DFT results

GaSnSbO6 (P42nm) was studied in r²SCAN, where its formation energy equals -1.83 eV per atom.
Mn15O16 (Cmmm) was studied in r²SCAN+U, where its formation energy equals -1.98 eV per atom.
Within HSE06+D3, Ba2CuScO3Te (P4/nmm) is found to have a formation energy of -2.61 eV per atom.
Within r²SCAN+rVV10, Cs3Pd4Sn2 (Fmmm) is found to have a formation energy of -0.28 eV per atom.
Within r²SCAN+D4, Lu2YC (R-3m) is found to have a formation energy of -0.36 eV per atom.
SrCaU2O8 (C2/m) was studied in r²SCAN, where its formation energy equals -3.46 eV per atom.
Within r²SCAN, CaRh3Ge2 (Imma) is found to have a formation energy of -0.77 eV per atom.
LiMgZn2AlSe5 (P3m1) was studied in r²SCAN, where its formation energy equals -1.03 eV per atom.